| crystal | space group | system | functional | result |
|---|---|---|---|---|
| ZrTiSe2Te2 | - | 2D form | DFT-PBE | mean density of states in a window of roughly ±0.4 eV centred on E_F 0.334 states/eV per atom |
| tetragonal tungsten disilicide | - | Sn substituting for Si, 5.56% Sn doping, +2% biaxial strain in the (001) plane | DFT-r2SCAN | mean density of states in a window of roughly ±0.4 eV centred on E_F 0.104 states/eV per atom |
| Ta2MoN3 | R32 | - | RPBE | mean density of states in a window of roughly ±0.4 eV centred on E_F 0.359 states/eV per atom; ΔH_mix relative to MoN (P-6m2) and TaN (P-6m2) -3.037 meV per atom |
| Cu3AsSe4 | I-42m | Sn substituting for As, 1 in 4 | DFT-PBE | mean density of states in a window of roughly ±0.4 eV centred on E_F 0.446 states/eV per atom |
| Sn2CGe | P-4m2 | neutral Sn antisite on the Ge site, 32-atom host supercell | DFT-PBE | mean density of states in a window of roughly ±0.4 eV centred on E_F 0.244 states/eV per atom |
| TiTaGe2Si2 | C2 | In substituting for Si (10-fold site), 25% In | DFT-PBEsol | mean density of states in a window of roughly ±0.4 eV centred on E_F 0.299 states/eV per atom |
| PtPdGeSi | Pmn21 | neutral N interstitial, 32-atom host supercell | DFT-PBE | mean density of states in a window of roughly ±0.4 eV centred on E_F 0.256 states/eV per atom |
| HfTa2C3 | I4/mmm | Zr substituting for Hf, Zr doping level: 20% | DFT-PBEsol | mean density of states in a window of roughly ±0.4 eV centred on E_F 0.291 states/eV per atom |